Computed values

A Se substitutional adjacent to a monovacancy (Se_{Si}–V_{Si}) in diamond cubic Si in Fd-3m (charge +1, spin 1/2, about Cs symmetry, nucleus: Si with 4 Si at 2.35 to 2.36 Å, 5.89 Å from the atom with the most spin) was studied in HSE06 (remark: the isotropic part lacks core polarization), where its ²⁹Si HFC Axx (principal value of smallest magnitude) equals -9.03 MHz, its median-magnitude eigenvalue of A(²⁹Si) equals -9.40 MHz and its ²⁹Si A-tensor eigenvalue of greatest magnitude equals -14.7 MHz.

Within ωB97M-V/C-PCM//B3LYP-D4, the aqueous reaction H11N7Si4 (SMILES N[Si]12N[SiH]3N[SiH](N[SiH](N3)N1)N2) + H3PO4 → H14N7O4PSi4 (SMILES N[SiH]1N[SiH]2N[SiH](N1)N[Si](N)(OP(=O)(O)O)N2) (un-ionized molecules at 1 M in pure water, without explicit solvation) (remark: checked against only a few measurements) is found to have a reaction free energy at 25 °C of -119.0 kJ mol⁻¹.